Simulation summary

compound	symmetry	system	functional	ionization energy [eV]
CsRbFCl	P4mm, tetragonal	(110) face, d_slab = 9.5 Å	DFT (LDA)	5.84
SnGe2SSe2	P3m1	(11-20) surface, 4.0 Å film	HSE03	5.09